Simulation summary

| crystal | space group | system | method | remark | result |
|---|---|---|---|---|---|
| GaPd<sub>2</sub>Y<sub>2</sub> | P4/mbm, no. 127 | - | PBEsol | - | volume 20.4 Å³ per atom |
| ordered TiIn<sub>0.5</sub>Al<sub>0.5</sub>(110) surface | P4/mmm, no. 123 | 6.1 Å film | r2SCAN | - | work function 4.16 eV |
| Rb5Hg19 | I4/m | Al substituting for Hg (4-fold site), 1 in 19 | v2-sregTM | - | density of states within about 0.4 eV of the Fermi level 0.405 states/eV per atom |
| half-Heusler lithium zinc arsenide(110) surface | F-43m, no. 216 | 16.6 Å film | r2SCAN | - | surface energy 0.58 J/m² |
| Nb<sub>2</sub>Se<sub>6</sub>Ti | C2/m, no. 12 | - | r²SCAN+rVV10 | - | volume 22.0 Å³ per atom |
| PbSbO2I | - | (110) film, about 11 Å thick (on the ordered crystal's own axes), with Br for the outermost I | rMS-RPBEl | - | ionization potential 5.73 eV |
| AgCa<sub>3</sub>Mg<sub>2</sub> | C2/m, no. 12 | - | PBEsol | - | density of states within about 0.4 eV of the Fermi level 0.780 states/eV per atom |
| ordered InP<sub>0.25</sub>As<sub>0.75</sub>(10-10) surface | R-3m, no. 166 | 3.4 Å film | HSE06 | doubtful: it includes the strain energy of another functional's geometry | surface energy 0.50 J/m² |